According to PW91, an In-on-Ni substitution (In_Ni) in NiZrF6 (nickel zirconium fluoride) (Fm-3m) (1 out of 4) has a total magnetic moment per cell of 5.061 μB and a highest spin magnetic moment among all atomic sites of 1.535 μB.
According to PBEsol, La substituting for Ba in BaH2 (Pnma) (1 in 8) (remark: doubtful) has a total magnetic moment per cell of 0.451 μB and a highest spin magnetic moment among all atomic sites of 0.050 μB.
At the PBE level, Cu substituting for Zn in Be3ZnO3Se (Pm) (1 in 4) (remark: doubtful) shows a total magnetic moment per cell of 0.333 μB and a highest spin magnetic moment among all atomic sites of 0.070 μB.
At the PBE0 level, a Ti-on-Al substitution (Ti_Al) (site 1 of 2) in InGaAl2Se6 (indium gallium aluminum selenide) (P1) (25% Ti doping) shows a total magnetic moment per cell of 1 μB and a highest spin magnetic moment among all atomic sites of 0.888 μB.
According to PBE, a N-on-O substitution (N_O) (next to 3 Si) in SnSi3O8 (C2/m) (12.5% N doping) has a total magnetic moment per cell of 1 μB and a highest spin magnetic moment among all atomic sites of 0.582 μB.
At the LDA level, a Bi-on-Mo substitution (Bi_Mo) (site 1 of 4) in Mo4SSeTe6 (Pm) (1 out of 8) (remark: doubtful) shows a total magnetic moment per cell of 0.091 μB and a highest spin magnetic moment among all atomic sites of 0.040 μB.
At the PBEsol level, a neutral Mg vacancy defect (v_Mg) (6-fold site) in Mg2SiGeO6 (Cm) (simulation box of 30 atoms) shows a total magnetic moment per cell of 2 μB and a highest spin magnetic moment among all atomic sites of 0.530 μB.
At the PBE+D3(BJ) level, a Sb-on-Se substitution (Sb_Se) (site 4 of 5) in MoW3S3Se5 (P3m1) (1 out of 15) (remark: doubtful) shows a total magnetic moment per cell of 0.145 μB and a highest spin magnetic moment among all atomic sites of 0.021 μB.
At the LDA level, a Pb-on-Ga substitution (Pb_Ga) in Fe3GaO6 (iron gallium oxide) (R3) (1 out of 4) shows a total magnetic moment per cell of 19 μB and a highest spin magnetic moment among all atomic sites of 3.925 μB.
At the PBE level, a neutral Zn-on-Li antisite (site 2 of 2) in Li6ZnO4 (P42/nmc) (44-atom cell) shows a total magnetic moment per cell of 0.925 μB and a highest spin magnetic moment among all atomic sites of 0.145 μB.
According to PBE, As substituting for O in MgO (Fm-3m) (1 in 27) has a total magnetic moment per cell of 0.999 μB and a highest spin magnetic moment among all atomic sites of 0.321 μB.
According to PBE, the neutral H interstitial (H_i) in ε-FeSi (simulation box of 32 atoms) has a total magnetic moment per cell of 0.993 μB and a highest spin magnetic moment among all atomic sites of 0.189 μB.
At the rev-vdW-DF2 level, a neutral Y interstitial (Y_i) in Ge2Y2Te5 (P-3m1) (simulation box of 36 atoms) (remark: doubtful) shows a total magnetic moment per cell of 0.130 μB and a highest spin magnetic moment among all atomic sites of 0.023 μB.
At the r2SCAN+rVV10 level, Cl substituting for Se in SiSe2 (Ibam) (25% Cl) shows a total magnetic moment per cell of 1 μB and a highest spin magnetic moment among all atomic sites of 0.249 μB.
According to r2SCAN, a neutral Cs vacancy defect (v_Cs) (site 2 of 2) in Rb2Cs2Cl3Br (Pmm2) (in-plane biaxial strain of +0.8%, (100)-oriented ({110} in the tetragonal setting), supercell size 32 atoms) has a total magnetic moment per cell of 0.997 μB and a highest spin magnetic moment among all atomic sites of 0.131 μB.
According to PBE, Bi substituting for Mo (site 1 of 3) in WMo3Se2Te6 (P3m1) (1 in 9) (remark: doubtful) has a total magnetic moment per cell of 0.000 μB and a highest spin magnetic moment among all atomic sites of 0.000 μB.